| compound | system | theory | remark | lower limit of log10 of the uptake rate on TiN(100) over that on SiO₂ at 150 °C | lower limit of log10 of the uptake rate on TiN(100) over that on SiO₂ at 250 °C | lower limit of log10 of the uptake rate on TiN(100) over that on SiO₂ at 350 °C | upper estimate of the log10 relative uptake rate, TiN (100) versus SiO₂, at 150 °C | upper estimate of the log10 relative uptake rate, TiN (100) versus SiO₂, at 250 °C | upper estimate of the log10 relative uptake rate, TiN (100) versus SiO₂, at 350 °C |
|---|---|---|---|---|---|---|---|---|---|
| bare TiN(100) vs. amorphous SiO₂ (4.1 OH nm⁻²) | initial uptake of RuO4 after the inhibitor benzotriazole (100 Pa; a layer with a one-molecule gap in each cell wherever it stays), precursor at 10 Pa | transition-state theory on r²SCAN+rVV10 (no better than guessing on published processes) | this method missed its lab check on sticking probabilities; first steps on ideal surfaces, not a film's selectivity; one patch of a glass that a learned potential made; the limits are for a further step that takes 1 s or no time; the slab has a lower form; this approach missed its lab check on selectivity; uptake on SiO2 is rough; uptake on TiN(100) is rough | 4.4 | 0.9 | 0.7 | 16.5 | 2.5 | 4.2 |